With GGA-PBEsol, we obtain for Cu2PtWO6 [#148] (remark: doubtful) a mean NN distance of 1.933 Å and a cell length c of 13.66 Å.

With GGA-PBEsol, we obtain for HfTiN2 [#123] (uniaxial [110] strain of +1.6%, laterally clamped) a mean NN distance of 2.183 Å, a d_min(N–first shell) of 2.183 Å and a distance from nitrogen to the furthest atom in its first coordination sphere of 2.223 Å.

Calculations on WMoSSe3 [P3m1] (+3% shear strain between [1-100] and [11-20]) with rev-vdW-DF2 yield a mean NN distance of 2.490 Å, a d_min(S–first shell) of 2.418 Å and a distance from sulfur to the furthest atom in its first coordination sphere of 2.441 Å.

With GGA-PBE, we obtain for Sn4SiGe3 [#156] (shear strain of +2.4% between the [0001] and [11-20] directions) a mean NN distance of 2.612 Å, a d_min(Sn–first shell) of 2.646 Å and a distance from tin to the furthest atom in its first coordination sphere of 2.862 Å.

Calculations on Ge3C [#156] (ε_biax = +2.4% in the (10-10) plane, all other strains zero) with GGA-PBEsol yield a mean NN distance of 2.163 Å, a d_min(C–first shell) of 2.009 Å and a distance from carbon to the furthest atom in its first coordination sphere of 2.206 Å.

Calculations on Cd3HgZn2Se6 [#8] (at the lattice parameters of Cd3HgZn2S6) with r²SCAN yield a mean NN distance of 2.432 Å and an average of the 4 shortest interatomic distances from the Se site of 2.492 Å.

Calculations on a 2D form of PbO (plumbous oxide) (biaxial strain ε∥ = -1%) with GGA-PBE yield a mean NN distance of 2.342 Å, a height difference Δz between the highest and lowest atoms of 2.427 Å, a d_min(O–first shell) of 2.342 Å and a distance from oxygen to the furthest atom in its first coordination sphere of 2.342 Å.

Calculations on BaAl2TiO6 [#123] (at the lattice parameters of SrAl2TiO6) with r²SCAN yield a mean NN distance of 1.954 Å and an average of the 12 shortest interatomic distances from the Ba site of 2.730 Å.

With GGA-PBEsol, we obtain for IrRhCu6 [#187] (ε_biax = +2.4% in the (0001) plane, all other strains zero) a mean NN distance of 2.585 Å, a d_min(Cu–first shell) of 2.581 Å and a distance from copper to the furthest atom in its first coordination sphere of 2.680 Å.

With r²SCAN, we obtain for HfMoN2 [#123] (at the lattice parameters of TiMoN2) a mean NN distance of 2.139 Å and an average of the 6 shortest interatomic distances from the Hf site of 2.142 Å.

Calculations on a sheet of CdCl2 with GGA-PBEsol yield a mean NN distance of 2.624 Å, a height difference Δz between the highest and lowest atoms of 2.863 Å, a lattice parameter a of 3.810 Å and an average of the 6 shortest interatomic distances from the Cd site of 2.624 Å.

Calculations on CdZnW2O8 [#3] (ε_biax = +3% in the (100) plane, all other strains zero) with GGA-PBEsol yield a mean NN distance of 1.906 Å, a d_min(O–first shell) of 1.796 Å and a distance from oxygen to the furthest atom in its first coordination sphere of 2.435 Å.

Calculations on W2Mo2S7Se [#8] (ε_biax = +2.4% in the (100) plane, all other strains zero) with PBE+D3(BJ) yield a mean NN distance of 2.430 Å, a d_min(S–first shell) of 2.409 Å and a distance from sulfur to the furthest atom in its first coordination sphere of 2.429 Å.

Calculations on a 2D form of HfZrSnSe6 (biaxial strain ε∥ = +1.5%) with GGA-PBEsol yield a mean NN distance of 2.651 Å, a height difference Δz between the highest and lowest atoms of 3.349 Å, a d_min(Se–first shell) of 2.611 Å and a distance from selenium to the furthest atom in its first coordination sphere of 2.819 Å.

Calculations on BaZrO3 (barium zirconium oxide) [#140] (at the lattice parameters of SrZrO3) with GGA-PBEsol yield a mean NN distance of 2.191 Å and an average of the 8 shortest interatomic distances from the Ba site of 2.799 Å.

With r²SCAN, we obtain for Co2C (dicobalt carbide) [#58] (shear strain of +3% between the [001] and [010] directions) a mean NN distance of 1.873 Å, a d_min(C–first shell) of 1.873 Å and a distance from carbon to the furthest atom in its first coordination sphere of 1.902 Å.

With PBE+D3(BJ), we obtain for InSbSeTe2 [#12] (at the lattice parameters of BiSbSeTe2) a mean NN distance of 2.954 Å and an average of the 6 shortest interatomic distances from the In site of 2.984 Å.

With GGA-PBEsol, we obtain for IrNiGeSi [#31] (shear strain of +4.5% between the [010] and [001] directions) a mean NN distance of 2.378 Å, a d_min(Ge–first shell) of 2.370 Å and a distance from germanium to the furthest atom in its first coordination sphere of 2.829 Å.

With GGA-PBEsol, we obtain for Hf3O [#149] (at the lattice parameters of Ti3O) a mean NN distance of 2.109 Å and an average of the 2 shortest interatomic distances from the Hf site of 2.110 Å.

Calculations on Ta3W3C5 [Cm] (on the lattice of Hf3W3C5) with r²SCAN yield a mean NN distance of 2.144 Å and an average of the 5 shortest interatomic distances from the Ta site of 2.228 Å.

With GGA-PBE, we obtain for Cd5S3Se2 [Cm] (+3% biaxial strain in the (001) plane, other dimensions held) a mean NN distance of 2.635 Å, a d_min(Cd–first shell) of 2.610 Å and a distance from cadmium to the furthest atom in its first coordination sphere of 2.744 Å.

Calculations on Ruddlesden-Popper distrontium stannate [#139] (ε_biax = +1.5% in the (001) plane, all other strains zero) with GGA-PBE yield a mean NN distance of 2.177 Å, a d_min(O–first shell) of 2.080 Å and a distance from oxygen to the furthest atom in its first coordination sphere of 2.091 Å.

Calculations on Zr3Nb3SnSb [#146] (shear strain of +2.25% between the [1-100] and [0001] directions) with GGA-PBEsol yield a mean NN distance of 2.758 Å, a d_min(Sn–first shell) of 2.977 Å and a distance from tin to the furthest atom in its first coordination sphere of 3.080 Å.

Calculations on AgAuSn [I4/mmm] (+3% uniaxial strain along [110], other dimensions held) with GGA-PBEsol yield a mean NN distance of 2.786 Å, a d_min(Ag–first shell) of 2.864 Å and a distance from silver to the furthest atom in its first coordination sphere of 3.115 Å.

Calculations on a 2D form of ReSSe with GGA-PBEsol yield a mean NN distance of 2.433 Å, a height difference Δz between the highest and lowest atoms of 3.438 Å, a lattice parameter a of 3.074 Å and an average of the 6 shortest interatomic distances from the Re site of 2.474 Å.

Calculations on beta-Si3N4 [P63/m] (+1.5% shear strain between [11-20] and [1-100]) with GGA-PBEsol yield a mean NN distance of 1.736 Å, a d_min(Si–first shell) of 1.732 Å and a distance from silicon to the furthest atom in its first coordination sphere of 1.744 Å.

With GGA-PBEsol, we obtain for SnSi4C5 [#156] (uniaxial [1-100] strain of +3%, laterally clamped) a mean NN distance of 1.911 Å, a d_min(Si–first shell) of 1.853 Å and a distance from silicon to the furthest atom in its first coordination sphere of 1.975 Å.

With GGA-PBEsol, we obtain for a 2D form of WSeTe (biaxial strain ε∥ = -0.5%) a mean NN distance of 2.588 Å, a height difference Δz between the highest and lowest atoms of 3.502 Å, a d_min(Te–first shell) of 2.697 Å and a distance from tellurium to the furthest atom in its first coordination sphere of 2.697 Å.

With GGA-PBEsol, we obtain for TiAl [P2/m] (+1.5% shear strain between [001] and [010]) a mean NN distance of 2.700 Å, a d_min(Ti–first shell) of 2.729 Å and a distance from titanium to the furthest atom in its first coordination sphere of 3.276 Å.

With PBE+D3(BJ), we obtain for NbWS4 [#8] (shear strain of +3.6% between the [001] and [010] directions) a mean NN distance of 2.411 Å, a d_min(S–first shell) of 2.406 Å and a distance from sulfur to the furthest atom in its first coordination sphere of 2.464 Å.

With DFT-LDA, we obtain for protoenstatite (magnesium metasilicate) (ε_biax = -4.5% in the (010) plane, all other strains zero) a mean NN distance of 1.665 Å, a d_min(Mg–first shell) of 1.933 Å and a distance from magnesium to the furthest atom in its first coordination sphere of 2.168 Å.

With rev-vdW-DF2, we obtain for MnI2 (manganous iodide) [#12] (uniaxial [010] strain of +3.6%, laterally clamped) a mean NN distance of 2.883 Å, a d_min(Mn–first shell) of 2.883 Å and a distance from manganese to the furthest atom in its first coordination sphere of 2.916 Å.